DFT results

trigonal HgTe [No. 154] (+1.5% equibiaxial strain in (0001)) was studied in GW (G₀W₀@PBE), where its theoretical lowest direct bandgap equals 0.820 eV. Experimentally, unstrained HgTe (F-43m) has a band gap of 0.0 eV (300 K).
Within PBE+D2, tetragonal SnZrTi2O8 [No. 82] is found to have a theoretical lowest direct bandgap of 2.512 eV.
Within DFT (PBEsol), Al (remark: doubtful) is found to have an average nearest-neighbor distance ⟨dNN⟩ of 2.842 Å and an avg. NN distance at the Al site (12 neighbors) of 2.842 Å.
Within MACE-MPA-0 (machine-learned potential), rhombohedral ordered Ge1.5Si1.5N4 [No. 146] (+0.5% equibiaxial strain in (0001)) is found to have an E_strain of 0.810 meV per atom and an average in-plane stress (σxx + σyy)/2 (tensile > 0) of 2.358 GPa.
tetragonal TiHf2Sr3O9 [No. 123] was studied in r2SCAN meta-GGA (remark: doubtful), where its direction-averaged hole mass mh (harmonic mean) equals 1.274 m_e.
Within HSE06 hybrid DFT, Pb2Hg3SeTe4 [Imm2] (+1.2% shear strain between [001] and [100]) is found to have a theoretical lowest direct bandgap of 1.222 eV.
Zr3Ti4N7 [R3m] (+3% uniaxial strain along [0001]) was studied in DFT (PBE), where its N(E) within ~0.4 eV of EF equals 0.402 states/eV per atom, its E_strain equals 10.12 meV per atom and its σ_uniaxial (tensile > 0) equals 10.23 GPa.
GaAlNBi [Pmm2] was studied in DFT (PBE) (remark: doubtful), where its N(E) within ~0.2 eV of EF equals 0.356 states/eV per atom.
Within r2SCAN meta-GGA, ZnVF5 [C2/c] is found to have a magnetic moment per atom of 0.29 μ_B/atom.
HfZrN2 [P4/mmm] (P4/mmm order with 67% unlike pairs) was studied in DFT (PBEsol), where its theoretical electronic band gap equals 0.00 eV.
tetragonal Ba2S3 [No. 109] was studied in DFT (PBEsol) (remark: without LO-TO splitting), where its highest optical phonon frequency at Γ equals 478 cm⁻¹.
rhombohedral Hf3Si3N8 [No. 146] was studied in DFT (PBEsol), where its electron effective mass equals 0.99 m_e.
Within DFT-LDA, orthorhombic ZrSc2As2Se2 [No. 47] is found to have a N(E) within ~0.2 eV of EF of 0.378 states/eV per atom.
thortveitite-type Y2Si2O7 (-1.6% equibiaxial strain in (100)) was studied in DFT (PBE), where its E_strain equals 4.410 meV per atom and its average in-plane stress (σxx + σyy)/2 (tensile > 0) equals -3.097 GPa.
cubic InLu4LiS8 [No. 216] was studied in PET-OMat-S (machine-learned potential), where its bulk modulus B equals 56 GPa.
Within mBJ, monoclinic ordered Mg0.5Zn0.5O [No. 8] (at a pressure of 6 GPa) is found to have a direction-averaged hole mass mh (harmonic mean) of 1.614 m_e.